With PBEsol on HSE06 geometries, we obtain for Al_{Ga}-Mn_{Ga} in wurtzite gallium(III) nitride (space group No. 186) (charge +1, spin 3/2, about C1 symmetry, nucleus: Ga with 4 N at 1.93 to 2.00 Å, 3.22 Å from the atom with the most spin) a quadrupole coupling eQVzz/h of ⁶⁹Ga of 14.4 MHz and a net spin on the atom (in its Voronoi cell) of 0.015 electrons.